1. ZrHfTi₂O₈ in P-1: HSE06 (remark: doubtful: it includes the strain energy of another functional's geometry) mixing enthalpy with respect to C2/m ZrTi₃O₈ and C2/m ZrHf₃O₈ 6.418 meV/atom